DFT results

With PET-MAD-S 1.6 (machine-learned potential), we obtain for a neutral Cu vacancy (site 1 of 5) in AlCu$_5$Ti$_6$ in P4mm, tetragonal (48-atom host supercell, chemical potentials taken from the elemental phases) a formation energy of 1.07 eV.